Compound & Space group & Case & Method & Remark & Result \\
\hline
Mo$_3$Cd & Pm-3n, cubic & - & DFT-HSE06 & - & calculated band gap 0.00 eV \\
TiCoFe4 & F-43m & - & DFT-r2SCAN & doubtful & average DOS within approximately ±0.2 eV of the Fermi level 0.906 states/eV per atom; spin polarization P close to the Fermi level -72.86 %; largest atomic spin magnetic moment 2.534 μ_B \\
carbon dioxide & Pa-3, cubic & under uniaxial strain of -1.5% in the [110] direction & HLE17 & - & average electron effective mass 0.83 mₑ \\
V$_3$Se$_2$Te$_4$ & P3m1, trigonal & - & MS0 & - & average DOS within approximately ±0.2 eV of the Fermi level 0.261 states/eV per atom; spin polarization P close to the Fermi level 43.57 %; largest atomic spin magnetic moment 1.306 μ_B \\
TiNi2 & Fd-3m & - & MACE-MPA-0 (machine-learned potential) & without LO-TO splitting & highest optical phonon frequency at Γ 388 1/cm \\
Y$_5$CoPd$_4$ & P4/mmm, tetragonal & - & DFT-r2SCAN & - & formation energy per atom -0.76 eV atom⁻¹ \\
Cd4PbS3Te2 & Cm & on the lattice of Cd4HgS3Te2 & DFT-PBEsol & doubtful & hole effective mass m$_h$* harmonically averaged over directions 1.044 mₑ \\
Ag$_7$Ga & Fmmm, orthorhombic & - & r2SCAN+SOC & - & volume 17.1 Å3/atom \\
Cu$_2$MgCl$_4$ & Ama2, orthorhombic & - & DFT-PBEsol & - & energy difference ΔE with respect to the I-42m ordered configuration 16.31 meV atom⁻¹ \\
Zr$_3$W$_2$ & I4/mmm, tetragonal & - & DFT-PBEsol & - & elastic tensor component C$_{33}$ 173.9 GPa; elastic tensor component C$_{44}$ 30.05 GPa; Poisson's ratio (Voigt–Reuss–Hill average) 0.375; aggregate compressional wave velocity V$_P$ 4.057 km s⁻¹; transverse wave speed c$_T$ in a polycrystalline solid 1.816 km s⁻¹; elastic Debye temperature θ$_D$ 228.3 K \\
Cr$_3$Ni & Pm-3n, cubic & (001) biaxial strain, ε = +1% & DFT-r2SCAN & - & crystallographic density D$_x$ 7.996 g cm⁻³; mean distance to the closest neighbouring atom 2.288 Å; minimum first-shell coordination distance d$_{min}$ of Ni 2.482 Å; maximum distance from Ni to its first-shell neighbors 2.507 Å; ε$_⊥$ (normal to the (001) plane) -0.638 % \\
strontium orthovanadate & C2, monoclinic & (001)-plane biaxial strain: +1.6%, cell clamped out of plane & DFT-r2SCAN & doubtful & hole effective mass m$_h$* harmonically averaged over directions 3.444 mₑ \\
MgZnIn & C2/m, monoclinic & - & DFT-PBEsol & - & Mg-site bond length averaged over the 16 nearest neighbours 3.331 Å \\
C4H20Cl6Ir2O6 & P-1 & -0.8% biaxial strain in the (001) plane & HSE06+D3(BJ) & doubtful & average electron effective mass 3.70 mₑ \\
ordered RhAl$_{0.625}$Ga$_{0.375}$ & R3, rhombohedral & - & vdW-DF3-opt1 & doubtful: it includes the strain energy of another functional's geometry & formation energy per atom -0.79 eV atom⁻¹ \\
NiAs-type magnesium sulphide & - & - & SCAN0 & - & calculated smallest valence-to-conduction band gap at the same k-point 6.038 eV; energy difference ΔE with respect to the P63mc phase 3.57 meV atom⁻¹ \\